First-principles data

With DFT-LDA, we obtain for Ga2In3MgO8 in Imm2 (remark: doubtful: it includes the strain energy of another functional's geometry) a ΔH_mix relative to MgGa5O8 (F-43m) and MgIn5O8 (F-43m) of 13.15 meV per atom.